DFT results

[HSE06@PBE] K2TaNbO6 in P4mm, no. 99, +0.8% (001) biaxial strain: calculated smallest direct gap = 4.186 eV
[WC] PtNiAl3 in P3m1, at 16 GPa: density of states within about 0.2 eV of the Fermi level = 0.195 states/eV per atom
[PBE+U] EuCu2GeSe4 in P3121: formation energy = -0.91 eV/atom
[MACE-MPA-0 (machine-learned potential)] CuZn3O4 in Amm2, no. 38: shear modulus (Hill average) = 29.75 GPa, Young's modulus (Hill average) = 82.38 GPa, Poisson's ratio (Hill average) = 0.385, longitudinal speed of sound in a polycrystal = 5.402 km/s, transverse speed of sound in a polycrystal = 2.338 km/s, elastic Debye temperature = 340.2 K